First-principles data

ωB97M-V//ωB97X-D3(BJ) gives the gas-phase ion-pair formation e⁻ + TiCl3(NC4H8) → TiCl3⁻ + NC4H8⁺ (rearranged) + e⁻ (ligand: pyrrolidino) (remark: not checked against measurements; far from the other functionals) a thermochemical reaction threshold ΔE(0 K) of 5.91 eV.

r2SCAN-D4//ωB97X-D3(BJ) gives the H-loss channel forming NiO⁻ in DEA to gaseous Ni(O)H (remark: not checked against measurements; a ground state's spin is unsure) a thermochemical reaction threshold ΔE(0 K) of 0.57 eV.